crystal & space group & case & theory & remark & surface formation energy [J/m2] \\
\hline
(10-11)-oriented Cr2Ga surface & P-3m1, #164 & - & r2SCAN+rVV10 & - & 1.83 \\
ZrNbFe4Sn2 & P4/mmm & (100) surface & r2SCAN+rVV10 & - & 1.92 \\
(331)-oriented MgBeSi surface & F-43m, #216 & - & DFT (r2SCAN) & - & 1.17 \\
(107)-oriented MnZn2 surface & I4/mmm, #139 & - & DFT (r2SCAN) & - & 1.30 \\
Rb3K11(Se3)(PO4)4 & P1 & (1-11) surface & DFT (r2SCAN) & - & 0.32 \\
(011)-oriented Cu2O3 surface & Fdd2, #43 & - & DFT (r2SCAN) & may be polar & 0.91 \\
(0001)-oriented Ge6Sb surface & R-3m, #166 & - & DFT (r2SCAN) & - & 0.04 \\
(010)-oriented Cs3SiTe3 surface & C2/m, #12 & - & DFT (r2SCAN) & - & 0.20 \\
NaAlTe2 & P3121 & (0001) surface & DFT (r2SCAN) & - & 0.31 \\
(101)-oriented Be2CO4 surface & I-42d, #122 & - & DFT (r2SCAN) & - & 0.88 \\
(10-10)-oriented Ni3GaSi2 surface & P6/mmm, #191 & nonmagnetic calculation & DFT (r2SCAN) & - & 1.68 \\
Cs2BaI4 & R-3 & (02-21) surface & DFT (r2SCAN) & - & 0.13 \\